With r²SCAN, we obtain for a normal Si-Si bond with an extra H atom near the interface of SiO2 on the (001) face of relaxed Si0.25Ge0.75 (depth in Si0.25Ge0.75 = 0.7 Å, relative to interface 2) (remark: one site in one model; the passivant doesn't stay bonded at the defect; the defect moves or rebonds away from this site; its rebonding leaves an atom further out short of a bond; not checked against measurements) a binding energy (positive if bound) relative to interstitial H 8.6 Å into the Si0.25Ge0.75 (Fermi level at mid-gap of Si0.25Ge0.75) of 0.47 eV and a binding energy (positive if bound) relative to interstitial H 8.6 Å into the Si0.25Ge0.75 (Fermi level at the CBM of Si0.25Ge0.75) of 0.47 eV.